Co2Si in Fm-3m / r²SCAN / incompressibility: 180 GPa